According to r2SCAN, K3Cu3P2 (space group #166) (P = 4 GPa) (remark: without LO-TO splitting) has a maximum zone-center phonon frequency (no LO-TO splitting) of 399 1/cm. According to PET-OMat-S (machine-learned potential), Ba2LaS3 (space group P-3m1) (remark: without LO-TO splitting) has a maximum zone-center phonon frequency (no LO-TO splitting) of 223 1/cm. At the PBEsol level, GaPd2Cu (space group #225) (remark: without LO-TO splitting) shows a maximum zone-center phonon frequency (no LO-TO splitting) of 208 1/cm. According to MACE-MPA-0 (machine-learned potential), Pd3Se2 (space group #155) (remark: without LO-TO splitting) has a maximum zone-center phonon frequency (no LO-TO splitting) of 141 1/cm. According to PBEsol, C16 Zr2Ni (space group I4/mcm) (+2.25% uniaxial strain along [110]) (remark: without LO-TO splitting) has a maximum zone-center phonon frequency (no LO-TO splitting) of 227 1/cm. At the MACE-MPA-0 (machine-learned potential) level, MoRh2 (space group Cmcm) (remark: without LO-TO splitting) shows a maximum zone-center phonon frequency (no LO-TO splitting) of 201 1/cm. At the PET-OMAD-S (machine-learned potential) level, HfRuIrIn (space group #216) (remark: without LO-TO splitting) shows a maximum zone-center phonon frequency (no LO-TO splitting) of 197 1/cm. According to SevenNet-l3i5 (machine-learned potential), CaZnSe2 (space group #166) (remark: without LO-TO splitting) has a maximum zone-center phonon frequency (no LO-TO splitting) of 213 1/cm.